First-principles data

Crystal; Case; Theory; Lowest Zr–Cl Wiberg bond index; Maximum Zr–Cl Wiberg bond index; WBI(Zr–OH); Smallest Zr–O(water) Wiberg bond index (WBI); Zr–H₂O Wiberg bond order (highest value)
[ZrCl3(OH)(H2O)2] in water; distorted octahedral singlet complex; ωB97M-V/SMD//B3LYP-D4 with no outer waters; 0.73; 0.83; 1.13; 0.30; 0.31